1. Mg2Ni3N [R-3m]: SevenNet-0 (machine-learned potential) formation energy per atom 0.1 eV atom⁻¹
2. GaB2N2P [I-4m2], +1.2% biaxial strain in the (001) plane: LDA hole conductivity effective mass (directional harmonic mean) 0.343 m0, total energy per atom referenced to zero strain 3.418 meV/atom, mean in-plane stress (negative in compression) 4.807 GPa